Fe1 S1 Se1 (No. 14), P at the S position (P_S), 1 in 8
functional: GGA-PBEsol
remark: doubtful: the moment doesn't fit the electron count, so bands are partly filled on this k-mesh
M_tot per cell: 0.889 μ_B
highest spin moment of any atom: 0.402 μ_B